First-principles data

* one V atom on a perfect, vacancy-free 1T-TiS2 ML sheet (freestanding): rev-vdW-DF2 on r²SCAN+rVV10 geometries (remark: not checked against measurements) through-sheet diffusion barrier from where the atom lands 1.32 eV
* single Mn atom on S-deficient freestanding monolayer 1T-ZrS2, one S atom removed from the top surface: rev-vdW-DF2 on r²SCAN+rVV10 geometries (remark: not checked against measurements) Eb(top→bottom) through the sheet, referenced to the landing site 1.45 eV, activation energy for passing through the sheet from below, starting from the landing site 2.17 eV
* single Pt adatom on freestanding 1H-MoS2 monolayer with a vertical O_S + O_S substitutional pair: r²SCAN+rVV10 (remark: not checked against measurements) through-sheet diffusion barrier from where the atom lands 3.75 eV
* Ga adatom on suspended single-layer 1H-MoS2 with a single Nb_Mo substitution: rev-vdW-DF2 on r²SCAN+rVV10 geometries (remark: not checked against measurements) through-sheet diffusion barrier from where the atom lands 6.41 eV